Simulation summary

r2SCAN-D4/SMD//B3LYP-D4 with no outer waters predicts that the aqueous-phase redox equilibrium [SbCl(OH)5]⁻ + 2 e⁻ + 2 H⁺ ⇌ [SbCl(OH)3]⁻ + 2 H2O (remark: the same calculation in ωB97M-V/SMD missed its lab check; the method's mean absolute error on like measurements is 0.26 V) has a standard half-cell reduction potential versus SHE of 0.51 V.

ωB97M-V/SMD//B3LYP-D4 with no outer waters and a literature proton hydration energy gives the aqueous half-reaction [CrCl(H2O)5]²⁺ + e⁻ ⇌ [CrCl(H2O)4]⁺ + H2O (remark: this method missed its lab check; the method's mean absolute error on like measurements is 0.49 V) a standard half-cell reduction potential versus SHE of 0.39 V.

ωB97M-V/C-PCM//B3LYP-D4 with no outer waters gives the aqueous half-reaction [MoO2Cl2(OH)(H2O)]⁻ + H⁺ + e⁻ ⇌ [MoOCl2(OH)2(H2O)]⁻ (remark: the same calculation in ωB97M-V/SMD missed its lab check) a standard half-cell reduction potential versus SHE of 0.46 V.

PBE0-D3(BJ)/SMD//B3LYP-D4 with 12 explicit outer waters gives the aqueous half-reaction [Cu(OH)3(H2O)] + H2O + H⁺ + e⁻ ⇌ [Cu(OH)2(H2O)3] (remark: the method's mean absolute error on like measurements is 0.19 V) a standard half-cell reduction potential versus SHE of 2.17 V.

PBE0-D3(BJ)/SMD//B3LYP-D4 with no outer waters and a literature proton hydration energy predicts that the aqueous half-reaction [MoOF4(H2O)] + e⁻ ⇌ [MoOF4(H2O)]⁻ (remark: the same calculation in ωB97M-V/SMD missed its lab check; the method's mean absolute error on like measurements is 0.38 V) has a standard half-cell reduction potential versus SHE of 0.92 V.

r2SCAN-D4/SMD//B3LYP-D4 with 12 explicit outer waters gives the aqueous-phase redox equilibrium [Ge(OH)5]⁻ + 2 e⁻ + 2 H⁺ ⇌ [Ge(OH)3]⁻ + 2 H2O (remark: the method's mean absolute error on like measurements is 0.30 V) a standard half-cell reduction potential versus SHE of -0.34 V.

r2SCAN-D4/SMD//B3LYP-D4 with 12 explicit outer waters gives the half-reaction [VCl2(H2O)4]⁺(aq) + e⁻ → [VCl2(H2O)4](aq) (remark: the method's mean absolute error on like measurements is 0.30 V) a standard half-cell reduction potential versus SHE of -0.39 V.

r2SCAN-D4/SMD//B3LYP-D4 with 12 explicit outer waters predicts that the aqueous half-reaction [Ce(C4H4O6)(H2O)6]²⁺ + e⁻ ⇌ [Ce(C4H4O6)(H2O)6]⁺ (ligand, in any protonation state: L-tartrate) (remark: the method's mean absolute error on like measurements is 0.30 V; Ce's f orbital was held fixed, which can move it by several kJ/mol) has a standard half-cell reduction potential versus SHE of 0.62 V.

ωB97M-V/SMD//B3LYP-D4 with 12 explicit outer waters predicts that the aqueous-phase redox equilibrium [SbF2(OH)4]⁻ + 2 e⁻ + 2 H⁺ ⇌ [SbF2(OH)2]⁻ + 2 H2O (remark: the method's mean absolute error on like measurements is 0.19 V) has a standard half-cell reduction potential versus SHE of 0.49 V.

PBE0-D3(BJ)/SMD//B3LYP-D4 with no outer waters predicts that the aqueous half-reaction [TeOF5]⁻ + 2 H⁺ + 2 e⁻ ⇌ [TeF5]⁻ + H2O (remark: the same calculation in ωB97M-V/SMD missed its lab check; the method's mean absolute error on like measurements is 0.38 V) has a standard half-cell reduction potential versus SHE of 1.37 V.

ωB97M-V/C-PCM//B3LYP-D4 with no outer waters predicts that the aqueous half-reaction [MoOF2(OH)3]²⁻ + H⁺ + e⁻ ⇌ [MoF2(OH)4]²⁻ (remark: the same calculation in ωB97M-V/SMD missed its lab check) has a standard half-cell reduction potential versus SHE of -0.31 V.

ωB97M-V/SMD//B3LYP-D4 with 12 explicit outer waters gives the addition of one electron and one H⁺ to [Fe(OH)2(H2O)4]⁺ to give [Fe(OH)(H2O)5]⁺ in aqueous solution (remark: the method's mean absolute error on like measurements is 0.19 V) a standard half-cell reduction potential versus SHE of 0.93 V.

PBE0-D3(BJ)/SMD//B3LYP-D4 with no outer waters predicts that the aqueous half-reaction [As(HPO4)(OH)4]⁻ + 2 H⁺ + 2 e⁻ ⇌ [As(HPO4)(OH)2]⁻ + 2 H2O (ligand, in any protonation state: phosphate) (remark: the same calculation in ωB97M-V/SMD missed its lab check; the method's mean absolute error on like measurements is 0.38 V) has a standard half-cell reduction potential versus SHE of 0.66 V.

PBE0-D3(BJ)/SMD//B3LYP-D4 with 12 explicit outer waters predicts that the aqueous half-reaction [Cu(C3H4N2)2(H2O)3]²⁺ + e⁻ ⇌ [Cu(C3H4N2)2]⁺ + 3 H2O (ligand, in any protonation state: imidazole) (remark: the method's mean absolute error on like measurements is 0.19 V) has a standard half-cell reduction potential versus SHE of 0.43 V.

ωB97M-V/C-PCM//B3LYP-D4 with no outer waters predicts that the aqueous half-reaction [Pd(OH)3(H2O)3]⁺ + 2 H⁺ + 2 e⁻ ⇌ [Pd(OH)(H2O)3]⁺ + 2 H2O (remark: the same calculation in ωB97M-V/SMD missed its lab check) has a standard half-cell reduction potential versus SHE of 1.69 V.

PBE0-D3(BJ)/SMD//B3LYP-D4 with no outer waters and a literature proton hydration energy gives the aqueous half-reaction [Ir(NH3)4(H2O)2]⁴⁺ + e⁻ ⇌ [Ir(NH3)4(H2O)2]³⁺ (remark: the same calculation in ωB97M-V/SMD missed its lab check; the method's mean absolute error on like measurements is 0.38 V) a standard half-cell reduction potential versus SHE of 2.79 V.

PBE0-D3(BJ)/SMD//B3LYP-D4 with no outer waters and a literature proton hydration energy predicts that the aqueous half-reaction [Cu(CHO2)(H2O)5]⁺ + e⁻ ⇌ [Cu(CHO2)(H2O)2] + 3 H2O (ligand, in any protonation state: formate) (remark: the same calculation in ωB97M-V/SMD missed its lab check; the method's mean absolute error on like measurements is 0.38 V) has a standard half-cell reduction potential versus SHE of 0.40 V.

PBE0-D3(BJ)/SMD//B3LYP-D4 with no outer waters and a literature proton hydration energy predicts that the half-reaction [NiF2(H2O)4]⁺(aq) + e⁻ → [NiF2(H2O)4](aq) (remark: the same calculation in ωB97M-V/SMD missed its lab check; the method's mean absolute error on like measurements is 0.38 V) has a standard half-cell reduction potential versus SHE of 2.28 V.

LC-ωPBE-D3(BJ)/SMD//B3LYP-D4 with no outer waters and a literature proton hydration energy gives the aqueous half-reaction [Ru(C5H7O2)(H2O)4]²⁺ + e⁻ ⇌ [Ru(C5H7O2)(H2O)4]⁺ (ligand, in any protonation state: acetylacetonate) (remark: the same calculation in ωB97M-V/SMD missed its lab check; the method's mean absolute error on like measurements is 0.44 V; a structure keeps a stray imaginary mode) a standard half-cell reduction potential versus SHE of 0.21 V.

LC-ωPBE-D3(BJ)/SMD//B3LYP-D4 with no outer waters gives the aqueous half-reaction [Ru(OH)3(H2O)3] + H⁺ + e⁻ ⇌ [Ru(OH)2(H2O)4] (remark: the same calculation in ωB97M-V/SMD missed its lab check; the method's mean absolute error on like measurements is 0.44 V) a standard half-cell reduction potential versus SHE of -0.45 V.